1. Au interstitial in a-Ta4N, seeded in the largest open-volume sites and relaxed, site-averaged: PBEsol on r²SCAN geometries (remark: the same calculation in r2SCAN missed its lab check; a learned potential made the glass; other atoms move most in some hops; some hops don't start from their lowest state; single hops understate the barrier to diffusion) lowest single-hop migration barrier 2.25 eV, solution energy at the easiest hop's saddle against bulk Au 1.73 eV
2. Y interstitial in a-TaB2, seeded in the largest open-volume sites and relaxed, site-averaged: r2SCAN (remark: this method missed its lab check; a learned potential made the glass; single hops understate the barrier to diffusion) lowest single-hop migration barrier 3.64 eV, solution energy at the easiest hop's saddle against bulk Y 4.37 eV
3. Bi interstitial in a-Mo2C, seeded in the largest open-volume sites and relaxed, site-averaged: r2SCAN (remark: this method missed its lab check; a learned potential made the glass; other atoms move most in some hops; single hops understate the barrier to diffusion) lowest single-hop migration barrier 2.23 eV, solution energy at the easiest hop's saddle against bulk Bi 5.64 eV